compound & symmetry & case & method & ionisation energy [eV] \\
\hline
Mn2Al2O7 & P-1, No. 2 & (-1 2 1) surface plane & r²SCAN & 6.91 \\
LiCaAs & Pnma, No. 62 & (2 1 0) surface plane & r²SCAN & 4.27 \\
ZnGaAlAs2Se & P3m1, No. 156 & (11-20) surface plane & r²SCAN & 5.52 \\
RbSb & P2_12_12_1, No. 19 & (1 0 1) surface plane & r²SCAN+rVV10 & 2.40 \\